Simulation summary

[r2SCAN] cubic MgZrF₆: principal EFG component V_zz at the Mg site = 0.00 ×10²¹ V/m², principal EFG component V_zz at the Zr site = 0.00 ×10²¹ V/m², principal EFG component V_zz at the F site = 5.47 ×10²¹ V/m², (V_xx − V_yy)/V_zz at the F site = 0.00